| Crystal | Symmetry | Case | Theory | Result |
|---|---|---|---|---|
| cesium sodium fluoride CsNaF₂ | Pnma, #62 | - | r2SCAN+rVV10 | compression modulus 35 GPa |
| BaLaTi₂O₅N(100) | Pmc2₁, #26 | - | DFT-r2SCAN | γ_surf 0.93 J/m^2 |
| CdHfTa2O8 | C2/c | - | DFT-HSE06 | calculated lowest direct bandgap 5.81 eV; mass per unit volume 8.77 g/cm3; decomposition energy ΔEd (compound minus competing phases) -7 meV atom⁻¹ |
| GaCrSiO₅(110) | Pnnm, #58 | - | DFT-r2SCAN | γ_surf 0.91 J/m^2 |
| NaPt₂Cu₃ intermetallic | P6/mmm, #191 | (101̄0)-oriented surface | DFT-r2SCAN | r2SCAN energy change on adsorption of H₂O without dissociation -0.51 eV |
| BaAl2Te4 | P4/nbm | - | DFT-HSE06 | calculated energy band gap 2.26 eV |
| Sr3LaAsSe3 | I-43m | - | r2SCAN+rVV10 | formation energy -2.22 eV per atom |
| Cu2GaAlTe4 | I-4 | (100) surface | r2SCAN+rVV10 | γ_surf 0.86 J/m^2 |